DFT results

## a free-standing (011) film of 8 cation layers cut from polar orthorhombic (Pca21) Hf0.5Zr0.5O2, polar axis c, Hf and Zr in alternate planes, with 3 × (O replaced by 2 F) on each face per 37 Å² cell
r2SCAN+rVV10 results
remark: not checked against measurements
cation layer 7–8 spacing change vs. bulk (layer 1 at the positive polar face): 4.9 %